Simulation summary

- gaseous Ir(dmae), name: (2-dimethylaminoethoxo)iridium: CCSD(T)//ωB97X-D3(BJ) (remark: not checked against measurements; spin-contaminated) electron affinity at the fixed neutral geometry 0.21 eV